Computed values

Pb3 Pd5 (space group C2/c) | r2SCAN meta-GGA | D$_{calc}$: 12.63 g cm⁻³ | formation energy with respect to competing phases: 10 meV atom⁻¹ | cohesive energy (E$_{coh}$): 3.91 eV per atom | D(E$_{F}$): 0.54 per eV per atom
Hf3 N4 (space group P2/c) | r2SCAN meta-GGA | rigidity modulus: 117 GPa | E: 293 GPa
Li2 O8 Sr3 (space group C2/m) | HSE06 hybrid DFT | atomic volume: 13 Å³/atom
C8 Er1 Mo15 (space group P1) | r2SCAN meta-GGA | D$_{calc}$: 9.24 g cm⁻³ | formation energy with respect to competing phases: 44 meV atom⁻¹ | D(E$_{F}$): 0.51 per eV per atom